First-principles data

| compound | case | theory | remark | log10 of the reaction probability per collision from the gas (300 °C, if the layer doesn't block it) |
|---|---|---|---|---|
| the reaction HCl* → Cl* + H* on Mo(321) precovered with 7.2 Cl per nm² | 1.11 nm² cell | harmonic transition-state theory on RPBE//rev-vdW-DF2 | the saddle has no imaginary mode on a rigid slab; any barrier to entering the layer is left out; the saddle is mainly another motion than the bond's breaking | -4.3 |
| reaction Rh(acac)(cod)* → Rh(cyclo[CH2CH2CHCHCH2CHCHCH])(acac)* + H* on Rh(211) precovered with 7.9 NH per nm² | 1.78 nm² cell, acac: acetylacetonate, cod: 1,5-cyclooctadiene | harmonic transition-state theory on RPBE//rev-vdW-DF2 | the surface itself rearranges; any barrier to entering the layer is left out; may be too fast, as any rise to the separated fragments isn't counted | -24.1 |
| reaction Ir(EtCp)(cod)* → Ir(cyclo[CCH2CH2CHCHCH2CH2CH])(EtCp)* + H* on Ir(211) precovered with 5.5 H per nm² | 1.82 nm² cell, cod: 1,5-cyclooctadiene | harmonic transition-state theory on r²SCAN+rVV10//rev-vdW-DF2 | the same calculation in rev-vdW-DF2 missed its lab check on clean surfaces' barriers; the barrier may be far too high, as the path may not begin at the reactant's lowest pose; any barrier to entering the layer is left out; may be too fast, as any rise to the separated fragments isn't counted | 0.0 |
| N<sub>2</sub>H<sub>4</sub>* dissociation to 2 NH<sub>2</sub>* on the Ru(0001) surface covered with 5.9 C<sub>2</sub>H<sub>5</sub> per nm² | A = 1.02 nm² | harmonic transition-state theory on rev-vdW-DF2 | this method missed its lab check on clean surfaces' barriers; any barrier to entering the layer is left out | -2.7 |